Calculated properties

compound & symmetry & system & functional & remark & result \\
\hline
Mg$_{3}$SrSiN$_{4}$ & I4$_{1}$/a, #88 & Li$_{Mg}$ center, site 16f at 0.02 0.41 0.56, in the growth that favours it most & r2SCAN with HSE06 band edges & further charges may be stable & formation energy ΔE$_{f}$ with the Fermi level at the center of the bandgap 0.32 eV \\
C$_{30}$H$_{26}$Cu$_{3}$N$_{4}$O$_{10}$(11$\bar{1}$) slab & P$\bar{1}$, #2 & terminated by H (out of C$_{2}$H$_{2}$), with COH$_{3}$ (out of C$_{2}$O$_{3}$H$_{4}$), H, CO$_{2}$H (out of C$_{2}$O$_{3}$H$_{4}$), 2 C, O, CuH, H, C$_{2}$H (out of C$_{2}$H$_{2}$) and C$_{3}$NH beneath & r2SCAN+rVV10 & - & surface energy per unit area 0.2 J/m^2 \\
VAg$_{6}$F$_{12}$(11$\bar{2}$0) slab & R$\bar{3}$, #148 & Ag-terminated, with F and AgF beneath & r2SCAN & - & sphere-integrated magnetisation of the outermost vanadium atoms 0.63 Bohr magnetons \\
InGaZnO4 & - & N migration by the interstitial mechanism, ordered crystalline, charge -1 & RPA+ on r2SCAN's orbitals & this method missed its lab check & E$_{m}$ along [0 1 0] 1.04 eV \\
m = 4 monophosphate tungsten bronze W$_{2}$O$_{8}$P & - & neutral v$_{P}$ center, P-rich & r2SCAN+U & - & unrelaxed defect formation energy 14.52 eV; change in total magnetic moment -5 Bohr magnetons \\
Rh$_{2}$CoSe$_{4}$(100) slab & C2/m, #12 & terminated by a half layer of Co, with 2 Se beneath & r2SCAN & - & displacement of surface cobalt atoms away from the middle of the slab -0.33 Å \\
In$_{6}$Ni$_{3}$La(010) slab & Pmmn, #59 & Ni-terminated, with a half layer of In, a half layer of In and LaNiIn$_{2}$ beneath & r2SCAN & - & isotropic part of the surface stress tensor (positive for tension) 0.9 N/m \\
trigonal Te & P3121 & O on Te's site, in the growth that favours it most & r2SCAN+rVV10 with HSE06 band edges & - & formation energy ΔE$_{f}$ with the Fermi level at the center of the bandgap 1.43 eV \\
BaNb$_{2}$O$_{11}$P$_{2}$(10$\bar{1}$4) slab & R$\bar{3}$c, #167 & O-terminated, with O, O and Nb beneath, from the bulk band edges & HSE06 & - & electron affinity χ 6.0 eV \\
Al$_{3}$Ni$_{2}$Mn(001) slab & P4/mmm, #123 & Ni-terminated, with Al and Ni beneath and, on the other side, Al-terminated, with Mn beneath & r2SCAN & - & γ$_{avg}$ 2.52 J/m^2; average of the principal surface stresses (mean of both faces, tension positive) 1.9 N/m \\
rock-salt lead selenide & - & Pb$_{Se}$ center & r2SCAN+rVV10 with HSE06 band edges & further charges may be stable & zero-phonon line energy E$_{ZPL}$ for capture of a hole by the defect with charge -1 0.41 eV; lattice reorganization energy λ (h⁺ capture, initial q = -1) 0.33 eV; mean phonon energy E$_{ph}$ for capture of a hole by the -1 charge state 12 meV; lower bound on the electron–phonon coupling strength (Huang–Rhys S) for hole capture at defect charge -1 27.8; classical energy barrier for hole capture by multiphonon emission at charge -1 0.00 eV \\
B1 titanium carbide & - & dilute F$_{C}$ center & r2SCAN & - & ΔH$_{soln}$ (at solute saturation) -0.26 eV; misfit volume ΔV 2.8 Å³ per solute atom \\